{"formula": "In6AsSb5", "sg": "P3m1", "xc": "SevenNet-0 (machine-learned potential)", "V/N [Å³/atom]": 35.4}
{"formula": "Mg₅CdO₆", "sg": "C2/m", "xc": "SevenNet-0 (machine-learned potential)", "V/N [Å³/atom]": 10.3}
{"formula": "NbSi₂C₃", "sg": "P3m1", "case": "(11-20) biaxial strain, ε = -2.4%", "xc": "PET-OMat-S (machine-learned potential)", "V/N [Å³/atom]": 11.4}
{"formula": "Ga₃SbS₄", "sg": "I4/mmm", "case": "(001) biaxial strain, ε = -4.5%", "xc": "PBE", "V/N [Å³/atom]": 19.2}